Simulation summary

As_Mg in CdMg3Te4 in #215 (alloy with an ordered atomic arrangement) was studied in r2SCAN+rVV10 (remark: this charge state isn't settled), where its Bader charge of the As atom (defect charge +2) equals 0.23 e.
As_i in stibnite antimony(III) sulfide was studied in r2SCAN+rVV10, where its Bader charge of the As atom (defect charge +5) equals 0.82 e, its Bader charge of the As atom (defect charge +3) equals 0.67 e, its Bader charge of the As atom (defect charge +1) equals 0.51 e, its Bader charge of the As atom (defect charge -1) equals -0.11 e and its Bader charge of the As atom (defect charge -3) equals -0.13 e.